DFT results

tetragonal Sr2HfPt4Ga3 (P-4m2, no. 115) / r2SCAN / volume: 20.4 Å³/atom
tetragonal Ba2FeTaO6 (barium iron tantalate) (P4/mmm, no. 123), -1.6% biaxial strain parallel to (001) / PBEsol+DMFT (remark: not the ground state) / largest lasting moment of a d shell in the paramagnet: 4.620 μB / largest instantaneous moment of a d shell: 4.659 μB
tetragonal Nb2VPt (P4_2/mmc, no. 131), nonmagnetic calculation / LDA / density of states within about 0.4 eV of the Fermi level: 1.179 states/eV per atom
antiperovskite Fe3CuN / r2SCAN / density of states within about 0.2 eV of the Fermi level: 0.657 states/eV per atom / spin polarisation near the Fermi level: -76.03 % / shear modulus (Hill average): 48.29 GPa / Young's modulus (Hill average): 133.8 GPa / elastic constant C11: 320.7 GPa / elastic constant C12: 130.2 GPa
wolframite-type indium niobate, (001) biaxial strain, ε_∥ = +2%, ε_⊥ = 0 / HSE06+BSE / binding energy of the lowest direct exciton: 0.492 eV / energy of the lowest bright exciton: 4.378 eV / refractive index at 589 nm with excitons: 2.323
tetragonal Ga2Se2Te (I4_1md, no. 109) / PBEsol / mean electron mass: 0.35 m_e
tetragonal Mg2SnS4 (I-42m, no. 121), (100) biaxial strain, ε_∥ = +3.6%, ε_⊥ = 0 / PBEsol / energy relative to the unstrained cell: 11.65 meV/atom / mean in-plane stress, positive in tension: 2.030 GPa
Ta6CoC3S6 (C2/m) / r2SCAN / net moment: 0.11 μB/atom